DFT results

HSE06 on r2SCAN geometries gives an O atom (of a hydroxyl; neighbours Ga at 1.93 Å (which has 4 O), Zn at 2.00 Å (4 O), Ga at 2.29 Å (5 O); H at 0.968 Å; 0.97 Å from the defect) at interstitial H (charge +1; as a hydroxyl; nearest metals Ga at 2.5 Å, Zn at 2.5 Å, Ga at 2.7 Å, Ga at 3.4 Å and In at 3.4 Å) in non-crystalline InGaZnO4 formed by cooling at 270 kelvin per picosecond (remark: such values missed their lab check; a learned potential made the glass) a ¹⁷O quadrupolar coupling constant C_Q of -6.60 MHz and an asymmetry parameter η of the electric field gradient tensor of 0.44. HSE06 on r2SCAN geometries gives an O atom (bonded to 1 In and 2 Ga; 2.56 Å from the defect) at interstitial H (charge -1; as H on metal; nearest metals Ga at 1.6 Å, In at 1.8 Å, Ga at 3.3 Å, In at 3.3 Å and In at 3.5 Å) in non-crystalline In-Ga oxide of metal composition In:Ga = 1:1 (remark: such values missed their lab check; a learned potential made the glass; usually not the lowest form at this charge; includes a lasting rearrangement of the glass) a ¹⁷O quadrupolar coupling constant C_Q of 3.93 MHz. HSE06 on r2SCAN geometries gives an O atom (bonded to 1 In, 1 Ga and 2 Zn at 1.85 to 2.21 Å) in amorphous multicomponent oxide with In, Ga and Zn cations in a mole ratio of 2:2:1 (defect-free, quenched sample 3) (remark: such values missed their lab check; a learned potential made the glass) a ¹⁷O quadrupolar coupling constant C_Q of -2.11 MHz. HSE06 on r2SCAN geometries predicts that an O atom (bonded to 2 In and 2 Zn; 2.75 Å from the defect) at an O vacancy (charge +2; the missing O was bonded to 1 In and 3 Zn; nearest metals Zn at 2.0 Å, Zn at 2.3 Å, In at 2.4 Å, Zn at 2.6 Å and Zn at 3.3 Å) in amorphous In-Ga-Zn oxide (In:Ga:Zn = 1:1:4) (remark: such values missed their lab check; a learned potential made the glass; the sign means little, as η is near 1) has a ¹⁷O quadrupolar coupling constant C_Q of 2.51 MHz.